First-principles data

According to r2SCAN+rVV10, triclinic Sn2CuAg3Ra2S8 (P1, no. 1) has an electrons per atom (filled shells, Sn 5p) of 2.0, an electrons per atom (filled shells, S 3p) of 4.9 and a band centre from the valence band top (filled shells, S 3p) of -3.37 eV.

According to r2SCAN, L12 Ti3Al (Pm-3m) has an electrons per atom (filled shells, Ti 3d) of 3.0, a band centre from the Fermi level (filled shells, Ti 3d) of -1.28 eV, an electrons per atom (filled shells, Al 3p) of 2.6 and a band centre from the Fermi level (filled shells, Al 3p) of -2.50 eV.

According to r2SCAN, tetragonal ordered TiPdCuIn0.5Ga0.5 (P-4m2, no. 115) has an electrons per atom (filled shells, Ga 4p) of 2.8 and a band centre from the Fermi level (filled shells, Ga 4p) of -3.33 eV.

According to r2SCAN, Ti2NiGe2 (C2/m) has an electrons per atom (filled shells, Ge 4p) of 3.2 and a band centre from the Fermi level (filled shells, Ge 4p) of -3.77 eV.